Simulation summary

a-Si3N4 with 4.3 F/nm² and 4.3 NH/nm², reaction RuO4 → RuO4* (in which the surface's N-Si bond parts), 1.16 nm² cell | r2SCAN+rVV10 (remark: one patch of a glass that a learned potential made; the slab has a lower form) | O-Si distance at the transition state (a bond that the reaction forms): 1.96 Å | N-Si distance at the transition state (a bond that the reaction breaks): 2.31 Å | lower bound on the transition state's imaginary frequency: 309 cm-1